Simulation summary

1. hexagonal Zr₃Ti₃GaSb₂ (space group P6̄2m, #189): r²SCAN+SOC density of states N(E) averaged over approximately E_F ± 0.4 eV 0.514 states/eV per atom
2. tetragonal Sr₂PtCd₃Al₄ (space group P4̄m2, #115): DFT-r2SCAN (remark: doubtful) density of states N(E) averaged over approximately E_F ± 0.4 eV 0.402 states/eV per atom